Simulation summary

diffusion of the Ti self-interstitial along the coincidence interface of C54 TiSi2(001) with Si-terminated 3C-SiC(111), matched at 3:7 surface cells, rotated by 10.7°, SiC strained by 1.6% and 1%, with a the shortest axis and c the longest
functional: RPBE
remark: the same calculation in r2SCAN missed its lab check; an idealized interface
segregation energy from the same defect in bulk TiSi2 (negative if bound): -1.97 eV